First-principles data

| crystal | symmetry | system | observed | method | remark | result |
|---|---|---|---|---|---|---|
| BaPd5 | P6/mmm | K on the Ba site, 1 in every 6 substituted | - | optB88-vdW | doubtful: it includes the strain energy of another functional's geometry | substitution energy E_sub 2.17 eV |
| Ba2CuO3 | Immm | - | - | r²SCAN | - | cell parameter a 3.801 Å; lattice parameter b 4.117 Å; lattice parameter c 13.05 Å; density ρ 6.281 g/cm^3; avg. NN distance r_NN 2.195 Å; min. internuclear distance 1.914 Å |
| Sn2Se3 | Pnma | (010)-oriented surface, d_slab = 4.0 Å | - | r²SCAN | - | avg. NN distance r_NN 2.567 Å; distance between the top and bottom atomic planes of the slab 3.207 Å; min. internuclear distance 2.505 Å |
| BaGaP2O8 | C2/m | Ge substituting for P, 1 in 6 | - | GGA-PBEsol | - | density of states N(E) averaged over approximately E_F ± 0.4 eV 0.755 states/eV per atom |
| AgCuAu2Sn2 | Cmme | (110)-oriented surface, d_slab = 10.6 Å | - | r²SCAN | - | γ_surf 0.67 J m⁻² |
| CaAu2SiSe4 | I222 | - | - | GGA-PBEsol | - | mean atomic volume 24.8 Å^3/atom |
| CrB-type ScSi | Cmcm | Bi on the Sc site, doped with 25% bismuth | - | rMS-RPBEl | - | density of states N(E) averaged over approximately E_F ± 0.4 eV 0.479 states/eV per atom |
| Ca3Ir2Zn3 | Cmcm | (001)-oriented surface, d_slab = 22.2 Å | - | r²SCAN | - | γ_surf 0.88 J m⁻² |
| InGaO3 II | - | Cr on the In site, 1 in every 6 substituted | - | r²SCAN | - | total spin moment m_s of the cell 3 μ_B; maximum site-projected spin moment 2.648 μ_B |
| NpAu2Ge2 | Fmmm | - | - | PBEsol+SOC | not the ground state | calculated band gap 0.00 eV |
| InGaV2O8 | P2 | - | - | GGA-PBEsol | - | average electron effective mass 1.91 mₑ |
| BaSrNiH4 | Cmcm | - | - | PET-OMat-S (machine-learned potential) | - | bulk modulus B_0 31 GPa |
| Mg2GeO4 | R-3 | - | Mg2GeO4 (olivine structure, Pnma): longitudinal speed of sound = 7.31 km/s (polycrystal, bulk density 4.038 g/cm3), transverse speed of sound = 4.16 km/s (polycrystal, bulk density 4.038 g/cm3) | rigid-ion Morse (force field) | - | elastic constant C44 24.33 GPa; max. Γ phonon freq. (computed cell) 879.7 1/cm; isotropic Poisson ratio (VRH) 0.380; aggregate compressional wave velocity V_P 6.608 km/s; S-wave velocity of the polycrystalline material 2.904 km/s; θ_D^el 409.2 K |
| LiLuS2 | I4_1/amd | - | - | HSE06 | - | E_form -2.02 eV per atom |
| TiPdZn2 | F-43m | Cu on the Pd site, 1 in every 8 substituted | - | OFR2 | doubtful: it includes the strain energy of another functional's geometry | substitution energy E_sub 0.90 eV |
| Ca2Cu2AsSb | P-6m2 | neutral As self-interstitial, simulation box of 24 atoms | - | HSEsol | - | density of states N(E) averaged over approximately E_F ± 0.4 eV 0.216 states/eV per atom |
| Ni | Fm-3m | - | saturation moment per atom = 0.61 μB (fcc, 298 K) | WC | - | net magnetic moment μ 0.60 μB per atom |
| D019 Fe3Ge | P63/mmc | Ni substituting for Fe, 1 in 18 | - | MS0 | - | density of states N(E) averaged over approximately E_F ± 0.4 eV 0.553 states/eV per atom; spin polarization near the Fermi level -13.35 %; total spin moment m_s of the cell 38.01 μ_B; maximum site-projected spin moment 2.345 μ_B |
| Sc2H2ClBr3 | P3m1 | - | - | r²SCAN+D3(BJ) | - | cell parameter a 3.555 Å; lattice parameter c 13.60 Å |
| Pt5Se7STe2 | P1 | middle impurity pair | - | vdW-DF2 | - | density of states N(E) averaged over approximately E_F ± 0.4 eV 0.286 states/eV per atom |
| CaCu3Si3GeO12 | R-3 | - | - | r²SCAN | - | hole effective mass m_h* harmonically averaged over directions 4.340 mₑ; G_Hill 172.5 GPa; VRH Young's modulus 425.3 GPa; maximum site-projected spin moment 0.688 μ_B; mixing enthalpy with respect to Im-3 CaCu3Ge4O12 and Im-3 CaCu3Si4O12 5.983 meV atom⁻¹; isotropic Poisson ratio (VRH) 0.233 |
| ScIn3GaN5 | Imm2 | (100)-oriented surface, d_slab = 5.2 Å | - | HISS | doubtful: the cells may differ in a second way, such as a distortion that only some of them made, so their differences needn't come from the stated change | conduction band minimum below the vacuum level 4.12 eV |
| SrGe2I3Br3 | Cm | - | - | r²SCAN+rVV10 | - | average electron effective mass 0.55 mₑ |
| LaIrSn | P31m | As on the Sn site, 1 in every 9 substituted | - | HSE06 | - | substitution energy E_sub -0.23 eV |
| ScPtNiSn | F-43m | neutral Sn vacancy, 32-atom cell | - | r²SCAN+rVV10 | - | density of states N(E) averaged over approximately E_F ± 0.4 eV 0.559 states/eV per atom |
| In5Al3PSb7 | Pm | neutral In vacancy defect (site 5 of 5), 32-atom simulation cell, with respect to the elemental phases | - | GGA-PBEsol | doubtful | formation energy 1.85 eV |
| LaRh2 | P6_3/mmc | (10-10)-oriented surface, d_slab = 4.6 Å | - | r²SCAN+SOC | doubtful: it includes the strain energy of another functional's geometry | γ_surf 1.46 J m⁻² |
| Hf2Ti2BiSb | I4mm | Ga on the Sb site, 1 in every 5 substituted | - | HSE06 | doubtful: it includes the strain energy of another functional's geometry | substitution energy E_sub 0.33 eV |
| Mo2Ru3Ni | P-6m2 | (11-20)-oriented surface, d_slab = 5.4 Å | - | GGA-PBEsol | - | calculated band gap 0.00 eV |
| Ni3Al2 | Fdd2 | - | - | HSE06 | - | calculated band gap 0.00 eV |
| SrNi12B6 | R-3m | - | - | r²SCAN+SOC | - | density of states N(E) averaged over approximately E_F ± 0.4 eV 0.492 states/eV per atom |
| YScCu2 | P4/mmm | (110) surface, 9.4 Å film | - | HSE06 | doubtful | density of states N(E) averaged over approximately E_F ± 0.2 eV 0.767 states/eV per atom |